Computed values

Q: What does r²SCAN give for enargite-type Cu$_{3}$PS$_{4}$?
A: The ρ$_{calc}$ is 4.24 g cm⁻³, the ΔE vs. competing phases is -64 meV atom⁻¹ and the cohesive energy (E$_{coh}$) is 3.73 eV atom⁻¹.

In the lab, CaF2 (Fm-3m) shows a density of 3.179 g/cm³ (298 K, given as specific gravity) and a cohesive energy of 5.35 eV per atom (total bonding energy per mole of formula units).
Task: estimate the r²SCAN result for cubic CaF$_{2}$ (Fm$\bar{3}$m, No. 225).
Answer: ρ$_{calc}$ 3.22 g cm⁻³, ΔE vs. competing phases -1359 meV atom⁻¹ and cohesive energy (E$_{coh}$) 5.53 eV atom⁻¹

Measurements on RhSbTe (pyrite type) find a density of 8.96 g/cm³ (298 K, X-ray density).
Task: estimate the r²SCAN+D4 result for cubic RhSbTe (P2$_{1}$3, No. 198).
Answer: ρ$_{calc}$ 8.83 g cm⁻³ and ΔE vs. competing phases -66 meV atom⁻¹

Task: estimate the r²SCAN result for tetragonal ordered Sn$_{0.5}$Si$_{0.5}$O$_{2}$ (I$\bar{4}$, No. 82).
Answer: ρ$_{calc}$ 3.28 g cm⁻³, ΔE vs. competing phases 238 meV atom⁻¹ and cohesive energy (E$_{coh}$) 5.42 eV atom⁻¹

Q: What does r²SCAN give for orthorhombic NbRh$_{6}$Be$_{5}$ (Immm, No. 71)?
A: The ρ$_{calc}$ is 9.00 g cm⁻³, the ΔE vs. competing phases is 1 meV atom⁻¹, the cohesive energy (E$_{coh}$) is 5.47 eV atom⁻¹ and the D(E$_{F}$) is 0.23 per eV per atom.

Q: What does GGA-PBEsol give for trigonal GdZnGaGe$_{2}$ (P3m1, No. 156)?
A: The ρ$_{calc}$ is 7.18 g cm⁻³, the ΔE vs. competing phases is 50 meV atom⁻¹ and the D(E$_{F}$) is 0.13 per eV per atom.

Task: estimate the r²SCAN+rVV10 result for tetragonal CuInSiTe$_{4}$ (I$\bar{4}$, No. 82).
Answer: ρ$_{calc}$ 5.51 g cm⁻³, ΔE vs. competing phases 18 meV atom⁻¹ and cohesive energy (E$_{coh}$) 3.31 eV atom⁻¹

Q: What does r²SCAN+rVV10 give for tetragonal Cd$_{2}$MnTe$_{3}$ (I$\bar{4}$m2, No. 119)?
A: The ρ$_{calc}$ is 5.51 g cm⁻³, the ΔE vs. competing phases is 10 meV atom⁻¹ and the cohesive energy (E$_{coh}$) is 2.80 eV atom⁻¹.

Task: estimate the r²SCAN result for monoclinic HgNb$_{2}$O$_{6}$ (C2/m, No. 12).
Answer: ρ$_{calc}$ 6.52 g cm⁻³, ΔE vs. competing phases 8 meV atom⁻¹ and cohesive energy (E$_{coh}$) 5.72 eV atom⁻¹

Task: estimate the r²SCAN+U result for MgCo2Mn2O8 (Imm2).
Answer: ρ$_{calc}$ 4.77 g cm⁻³ and ΔE vs. competing phases 31 meV atom⁻¹

Q: What does r²SCAN give for CaMnSe2 (R-3m)?
A: The ρ$_{calc}$ is 4.56 g cm⁻³, the ΔE vs. competing phases is 59 meV atom⁻¹ and the cohesive energy (E$_{coh}$) is 4.17 eV atom⁻¹.

Task: estimate the r²SCAN result for trigonal NbVSnC (P$\bar{3}$m1, No. 164).
Answer: ρ$_{calc}$ 7.73 g cm⁻³, ΔE vs. competing phases 34 meV atom⁻¹, cohesive energy (E$_{coh}$) 5.92 eV atom⁻¹ and D(E$_{F}$) 0.52 per eV per atom

Task: estimate the r²SCAN result for Ba2HCl2F (P4/nmm).
Answer: ρ$_{calc}$ 4.33 g cm⁻³, ΔE vs. competing phases 0 meV atom⁻¹ and cohesive energy (E$_{coh}$) 4.40 eV atom⁻¹

Q: What does r²SCAN give for orthorhombic Sr$_{2}$Mn$_{2}$O$_{5}$ (Pbam, No. 55)?
A: The ρ$_{calc}$ is 5.40 g cm⁻³, the ΔE vs. competing phases is -24 meV atom⁻¹ and the cohesive energy (E$_{coh}$) is 5.33 eV atom⁻¹.

Q: What does r²SCAN+rVV10 give for monoclinic Rb$_{2}$Cd$_{3}$SnAs$_{4}$ (Cm, No. 8)?
A: The ρ$_{calc}$ is 5.34 g cm⁻³, the ΔE vs. competing phases is -7 meV atom⁻¹, the cohesive energy (E$_{coh}$) is 2.55 eV atom⁻¹ and the D(E$_{F}$) is 0.08 per eV per atom.

Q: What does r²SCAN+U give for monoclinic Co$_{3}$(AsO$_{4}$)$_{2}$ (P2$_{1}$/c, No. 14)?
A: The ρ$_{calc}$ is 4.85 g cm⁻³ and the ΔE vs. competing phases is 6 meV atom⁻¹.

Q: What does HSE give for orthorhombic Bi$_{24}$V$_{2}$O$_{41}$ (P222, No. 16)?
A: The ρ$_{calc}$ is 8.72 g cm⁻³ and the ΔE vs. competing phases is -4 meV atom⁻¹.

Q: What does r²SCAN give for rhombohedral ZrNb$_{2}$C$_{2}$ (R3m, No. 160)?
A: The ρ$_{calc}$ is 7.26 g cm⁻³, the cohesive energy (E$_{coh}$) is 7.45 eV atom⁻¹ and the D(E$_{F}$) is 0.444 per eV per atom.

Q: What does r²SCAN give for MgHf2 (P63/mmc)?
A: The ρ$_{calc}$ is 9.34 g cm⁻³, the ΔE vs. competing phases is 95 meV atom⁻¹, the cohesive energy (E$_{coh}$) is 4.77 eV atom⁻¹ and the D(E$_{F}$) is 0.71 per eV per atom.

As measured, MgV3O8 (orthorhombic) has a density of 3.39 g/cm³.
Q: What does r²SCAN+U give for monoclinic MgV$_{3}$O$_{8}$ (C2/m, No. 12)?
A: The ρ$_{calc}$ is 3.55 g cm⁻³.

Q: What does r²SCAN+rVV10 give for orthorhombic CoSn$_{3}$ (Cmce, No. 64)?
A: The ρ$_{calc}$ is 8.36 g cm⁻³, the ΔE vs. competing phases is 40 meV atom⁻¹, the cohesive energy (E$_{coh}$) is 3.81 eV atom⁻¹ and the D(E$_{F}$) is 0.33 per eV per atom.

Task: estimate the r²SCAN+rVV10 result for monoclinic ordered SnTe$_{0.25}$S$_{0.75}$ (Pm, No. 6).
Answer: ρ$_{calc}$ 5.42 g cm⁻³, ΔE vs. competing phases 32 meV atom⁻¹ and cohesive energy (E$_{coh}$) 3.63 eV atom⁻¹

Q: What does r²SCAN give for hexagonal MnZnGa (P6$_{3}$/mmc, No. 194)?
A: The ρ$_{calc}$ is 7.23 g cm⁻³, the ΔE vs. competing phases is 51 meV atom⁻¹, the cohesive energy (E$_{coh}$) is 2.63 eV atom⁻¹ and the D(E$_{F}$) is 0.39 per eV per atom.

Q: What does HSE give for Ti2VO4 (Fdd2)?
A: The ρ$_{calc}$ is 4.63 g cm⁻³.